Simulation summary

With HSE06 on r²SCAN geometries, we obtain for an O atom (bonded to 1 In, 1 Ga and 1 Zn; 2.99 Å from the defect) at interstitial H (charge -1; as H on metal; nearest metals In at 1.7 Å, Zn at 2.2 Å, Ga at 3.0 Å, In at 3.1 Å and In at 3.5 Å) in amorphous 10:1:1 indium-gallium-zinc oxide (remark: such values missed their lab check; a learned potential made the glass; usually not the lowest form at this charge; includes a lasting rearrangement of the glass; the sign means little, as η is near 1) a ¹⁷O C_Q of 4.93 MHz.
With DD-r²SCAN, we obtain for a Cu(Zn)-Ga(Zn) pair in ZnO (lowest-energy configuration for each charge state) (remark: not checked against measurements) a lowest principal value of the force dipole tensor at defect charge q = 0 (positive when it dilates the crystal) of 0.1 eV, a second-largest principal component of the elastic dipole tensor for charge state 0 (positive if the defect expands the lattice) of 0.7 eV and a highest principal component of the elastic dipole tensor, P_max (charge state 0, positive for expansion of the host) of 1.7 eV.
With r²SCAN molecular dynamics, we obtain for one impact of a neutral 50 eV Ar atom on a-Al₂O₃ with F (reconstructed) (normal incidence, aimed at a point 0.1 Å from the middle of the widest gap between the top atoms, trajectory passing 0.39 Å from Al 1.4 Å below the top and 1.55 Å from O 0.9 Å below the top, slab at 0 K, depth measured down from the host's highest atom, negative above it) (remark: one trajectory, not a mean; a learned potential made the glass) a rise in potential energy 228 fs into the simulation of 19.99 eV.
Calculations on Al(C2H5)(MeCp) adsorbed on Al-terminated D023-ZrAl3(110) with rev-vdW-DF2 (remark: some starts fell apart, so it may be short-lived) yield a minimum Al(ads)-Al(surf) bond distance of 2.73 Å, a closest Al(ads)–Zr(surf) contact of 2.90 Å, a closest C(ads)–Al(surf) contact of 2.26 Å, a longest intra-adsorbate Al-C bond length of 2.27 Å and a maximum C–C bond distance in the adsorbate of 1.54 Å.
With DD-PBE0 on HSE06 geometries, we obtain for the Ni(Zr) defect in baddeleyite (ZrO₂) (charge 0, spin 1, about C1 symmetry, nucleus: O with 3 Zr at 2.05 to 2.20 Å, 4.08 Å from the atom with the most spin) (remark: a lower, rearranged state exists; the sign means little, as η is near 1) an eQV_zz/h at the ¹⁷O nucleus of 1.09 MHz.
With one-shot HSE06 on r²SCAN+rVV10 orbitals and geometries, we obtain for a free-standing (101) film of 6 cation layers cut from anatase (I41/amd) TiO2 (2×1 cell, bare, doped with 1 Sr for Ti and 1 O vacancy per 39 Å² cell, dopants in the second cation layer) (remark: not checked against measurements; one-shot gaps come out too wide in this compound; the k-mesh can miss a band edge) a surface electron affinity on the side of the slab closer to the dopants of 4.48 eV, a far-side electron affinity of 4.21 eV and a calculated Eg (counting any surface states) of 4.19 eV.
With LAK on r²SCAN geometries, we obtain for a Ga atom (bonded to 4 O; 3.66 Å from the defect) at an O vacancy holding one H (charge -1; as H on metal; the missing O was bonded to 2 Ga and 1 Zn; nearest metals Ga at 1.2 Å, Ga at 1.8 Å, Zn at 2.1 Å, Ga at 3.4 Å and Ga at 3.7 Å) in amorphous Ga-Zn oxide (Ga:Zn = 1:1) (remark: such values missed their lab check; a learned potential made the glass; metals trap two of the electrons) a C_Q (e²qQ/h) of ⁷¹Ga of -20.2 MHz.
With DFT-HSE06, we obtain for the Bi(B) defect in cubic BAs (lowest-energy configuration for each charge state) (remark: not checked against measurements) a relaxation volume in charge state +2 with the Fermi level at the valence band maximum of 28.4 Å³, a relaxation volume ΔV_rel of the +2 charge state, Fermi energy at the conduction band edge of 26.3 Å³, a formation energy shift per percent of tensile biaxial (001) strain, q = +2, at EF = EV of -393 meV/% and a rate of change of formation energy with axial tensile strain, stress applied along [110] only, charge +2, electron chemical potential at the valence band maximum of -193 meV/%.
With DFT-r2SCAN, we obtain for AlSb (F-43m) with Si on 6.25% of the Sb sites (1.1×10²¹ cm⁻³) (periodic array of neutral dopants, at the undoped r2SCAN+rVV10 lattice) (remark: not checked against measurements) an average linear lattice strain if the cell were allowed to relax of -0.499 %, a linear lattice dilation per unit dopant density of -4.66 Å³ and a calculated lattice-strain contribution to the doping-induced band gap change of -0.021 eV.
Calculations on Al_Cd-doped wurtzite CdS (P63mc, 2.78% of Cd sites, 5.5×10²⁰ cm⁻³) (neutral dopants in a periodic supercell, lattice constants fixed at the undoped r2SCAN+rVV10 values, without SOC) with LAK on r²SCAN geometries (remark: not checked against measurements) yield a carrier group velocity at the Fermi surface divided by that of the pristine host band, corrected for the array's zone folding of 0.99, a spectral weight of the unfolded band at the Fermi surface of 98 %, an Al-derived fraction of the band at the Fermi level EF of 1.0 % and a site-projected band weight at the Fermi surface (replaced atom, before doping) of 1.3 %.
Calculations on the reaction Hf(HCl)CpNCl2* → HfCpNCl2* + HCl* on Hf/N-terminated HfN(100) with harmonic transition-state theory on optB88-vdW//rev-vdW-DF2 (remark: the same calculation in rev-vdW-DF2 missed its lab check on barriers; an adsorbate's ring lies on the surface, and has nearly left its metal; freeing the products takes more than this barrier; only an estimate, as no saddle converged; a reactant or product has no intact minimum) yield a log10(kf/s⁻¹) at 200 °C of 10.4, a log10(kf/s⁻¹) at 300 °C of 10.7 and a log10(kf/s⁻¹) at 400 °C of 11.0.
With PBEsol on r²SCAN geometries, we obtain for Li impurity in orthorhombic Mo₂C in Pbcn (chemical potentials bounded by the elemental phases or spontaneous vacancy formation, competing compounds not considered) (remark: not checked against measurements) an equilibrium interstitial diffusion activation energy Q in the Mo-rich limit, measured from its lowest-energy site of 3.63 eV and an equilibrium interstitial diffusion activation energy Q in the C-rich limit, measured from its lowest-energy site of 3.93 eV.
With ωB97M-V/SMD//B3LYP-D4 with 12 explicit outer waters, we obtain for aqueous [Sb(C3H2O4)(OH)4]⁻ (octahedral, singlet, ligand bound by 2 carboxyl O; ligand, in any protonation state: malonate) a total intrinsic atomic orbital (IAO) charge on the outer waters of -0.33 e.
Calculations on La-doped polar orthorhombic ZrO₂ (Pca2₁) with La on 6.25% of cation sites and charge-compensating vacancies on 1.56% of O sites (film constrained in plane to the (001) net of the polar phase, biaxially strained by -3%, own lowest-energy orientation, alloy modeled by one Zr₃₀La₂O₆₃ SQS) with DFT-PBEsol (remark: not checked against measurements) yield a minimum pseudocubic lattice parameter of 4.924 Å, an intermediate pseudocubic lattice parameter of 5.126 Å and a max(apc, bpc, cpc) of 5.347 Å.
With optB88-vdW//rev-vdW-DF2, we obtain for Ir(acac)3(ads) → Ir(CH₃C(O)CC(CH₃)O)(acac)2(ads) + H(ads) on Zn-precovered Ir(111) (15.5 Zn/nm²) (1.61 nm² cell, acac: acetylacetonate) (remark: the same calculation in rev-vdW-DF2 missed its lab check on clean surfaces' barriers; the barrier may be too high, as the path starts above the reactants' lowest state; it binds differently on the clean surface) a ΔΔE_TS (covered − clean, each vs. gas phase) of 3.38 eV.
Calculations on layered hexagonal Zn₀.₆₇Mg₀.₃₃O (flatness imposed) with an S content of 4.17% on the anion sublattice (zero external stress, random alloy modelled by one Zn₃₂Mg₁₆O₄₆S₂ SQS) with r²SCAN+rVV10 yield a volume per cation site of 22.84 Å³ and a c/a lattice parameter ratio of 1.279.